Al2 In1 N7 Sc4 (space group Cm), In_{Sc} (q = 0) (site 1 of 4), periodic cell with 42 atoms / HSE06 / calculated largest gap near E_F 2.271 eV / calculated energy gap between occupied and unoccupied states 2.271 eV
Ag2Al2STe3 (space group C2) / HISS / calculated largest gap near E_F 2.601 eV / calculated energy gap between occupied and unoccupied states 2.601 eV
chalcopyrite copper gallium disulfide (space group I-42d), copper-site boron, on 1 of 8 sublattice sites / PBEsol (remark: doubtful) / calculated largest gap near E_F 0.450 eV [measured: undoped CuGaS2 (I-42d): band gap 2.33 eV]
Ca1 Mn1 O7 P2 (space group P-1) / HSE06 / calculated largest gap near E_F 5.408 eV / calculated energy gap between occupied and unoccupied states 5.408 eV / largest local magnetic moment (spin contribution) 4.480 μ_B